DFT results

Crystal & Space group & Case & Functional & Result \\
\hline
LuAuIn & P-62m & r2SCAN structure & LAK & specific Sharvin conductance, (0001) plane 0.498 ×10¹⁵ S/m²; specific Sharvin conductance, (10-10) plane 0.145 ×10¹⁵ S/m²; specific Sharvin conductance, (11-20) plane 0.141 ×10¹⁵ S/m²; specific Sharvin conductance, (10-11) plane 0.458 ×10¹⁵ S/m² \\
Y$_{5}$Pd$_{2}$In$_{4}$ & Pbam & r2SCAN structure, axes c < a < b & LAK & specific Sharvin conductance, (111) plane 0.388 ×10¹⁵ S/m² \\